TaW intermetallic [Cmmm, no. 65], (100) face, 9.6 Å film; PBE (remark: doubtful: it includes the strain energy of another functional's geometry); specific surface energy: 3.56 J m-2
potassium tantalum niobium oxide K2TaNbO6 [Pm, no. 6]; PBEsol (remark: doubtful: the cell's symmetry or starting geometry may have kept it from a lower structure); theoretical widest DOS gap near the Fermi level E_F: 1.790 eV; theoretical occupied-unoccupied gap: 1.790 eV [experiment: KTa0.5Nb0.5O3 (alloy): band gap 3.6 eV]